Calculated properties

[DFT (r2SCAN)] monoclinic Al₆As₅Sb (Pm, #6): mean distance from the Al site to its 4 nearest neighbours = 2.496 Å
[hybrid DFT (HSE06)] monoclinic Al₂SSeTe (Cm, #8): mean distance from the Al site to its 4 nearest neighbours = 2.440 Å